Calculated properties

Compound & Case & Theory & Remark & Result \\
\hline
one Cl atom replacing one O atom in amorphous In-Ga-Zn oxide (In:Ga:Zn atomic ratio 1:1:2) & O site with d(O–Ga) = 1.88 Å and d(O–Zn) = 2.02, 2.07, 2.08 Å in the defect-free cell & HSE06 (relaxed in HSE06) & a learned potential made the glass; not checked against measurements; one site in one model; one of its charges may have a lower form; may include the glass's own relaxation & transition level ε(−/+) measured down from the CBM -1.28 eV \\
single H substituting for one O in amorphous In–Mg oxide of composition In:Mg = 5:1 & site mean & HISS & a learned potential made the glass; not checked against measurements; only 6 of 12 sites gave a value; leaves out sites that trap nothing, so probably too deep for the whole film; some of its traps are shallow in r2SCAN, and may ionise in a larger cell & transition level ε(−/+) measured down from the CBM -0.78 eV; trap depth below E$_{C}$ of the (+1/-1) level, after any downhill migration hop in each charge state -0.83 eV \\
interstitial O in amorphous In-Ga-Zn oxide (In:Ga:Zn = 2:3:1) & at a site where it rests at charge 0 as a peroxide ion, with O bonded to Ga at 2.09 Å, In at 2.26 Å, In at 2.42 Å, and O bonded to In at 2.18 Å, In at 2.28 Å & HSE06 (relaxed in HSE06) & a learned potential made the glass; not checked against measurements, and a related check on crystals missed; the RPA puts such levels lower in energy; one site in one model; includes a lasting rearrangement of the glass & transition level ε(2−/0) measured down from the CBM 1.26 eV \\
zeta-niobium pentoxide & molybdenum-for-niobium substitution (MoNb) & HSE06 & less sure for a partly filled d or f shell; a charge may not be stable; the host's gap is unsure & transition level ε(−/0) measured down from the CBM 0.61 eV; transition level ε(2−/−) measured down from the CBM 0.61 eV \\